Within PBEsol, NaMoSO (R3m, rhombohedral) is found to have an elastic modulus C13 of 55.56 GPa, an elastic modulus C33 of 164.9 GPa, an elastic modulus C44 of 39.18 GPa, a VRH Poisson's ratio of 0.267, a polycrystalline longitudinal sound velocity of 5.830 km s⁻¹ and a polycrystalline transverse sound velocity of 3.286 km s⁻¹.
3R-LiTiS2 (R-3m, rhombohedral) was studied in PBEsol, where its elastic modulus C13 equals 37.47 GPa, its elastic modulus C33 equals 111.7 GPa, its elastic modulus C44 equals 42.02 GPa, its VRH Poisson's ratio equals 0.224, its polycrystalline longitudinal sound velocity equals 6.495 km s⁻¹ and its polycrystalline transverse sound velocity equals 3.872 km s⁻¹.